Calculations on chalcopyrite MgSnAs2 in I-42d with r²SCAN yield an E_form of -0.4 eV per atom.
With r²SCAN, we obtain for MgAl4N4 in R-3m an E_form of -1.3 eV per atom.
With HSEsol, we obtain for AgIn8Al7O24 in P-6m2 an E_form of -2.2 eV per atom.
With r2SCAN+rVV10, we obtain for MnGeO3(SO4) in P-3 an E_form of -1.6 eV per atom.
Calculations on Cu3PO4 in I-42m with r²SCAN yield an E_form of -1.2 eV per atom.
Calculations on KBa5SiAsO2 in Pmn21 with r2SCAN+rVV10 yield an E_form of -1.6 eV per atom.
Calculations on Gd2Si2O7 in P2_1/c with r²SCAN yield an E_form of -3.4 eV per atom.
With r²SCAN, we obtain for NbFeGa2 in Pbam an E_form of -0.2 eV per atom.